Simulation summary

formula, symmetry, method, average LO phonon energy [meV]
Ga8As7P, F-43m, r²SCAN, 37
Ca3PCl3 perovskite, -, r²SCAN+rVV10 and r²SCAN, 37
ordered Ba0.2Sr0.8Te, "I4/mmm, No. 139", r²SCAN+rVV10 and r²SCAN, 20
Al5Sb3Se3, "Pmm2, No. 25", r²SCAN+rVV10 and r²SCAN, 34
BaSrSeS, "R3m, No. 160", r²SCAN+rVV10 and r²SCAN, 28
LiH, Fm-3m, r²SCAN, 139
BeCdSi2P4, "I-4, No. 82", r²SCAN, 56
ordered Ge0.5Si0.5S2, "I-4, No. 82", r²SCAN, 43
BaCuScTe2Se, "Cmcm, No. 63", r²SCAN+rVV10 and r²SCAN, 23
BeCN2, I-42d, r²SCAN, 112
CaLa2S4 (calcium lanthanum sulfide), "I-42d, No. 122", r²SCAN, 36
SrCaZnN2, "I4mm, No. 107", r²SCAN, 46
SrSiP2, "I-42d, No. 122", r²SCAN, 28
Y3Ga5O12 (yttrium gallium garnet), "Ia-3d, No. 230", r²SCAN, 71
Sc2O2Se, "P63/mmc, No. 194", r²SCAN, 63
Cd2Sb2O7 (cadmium pyroantimonate), "Imma, No. 74", r²SCAN, 49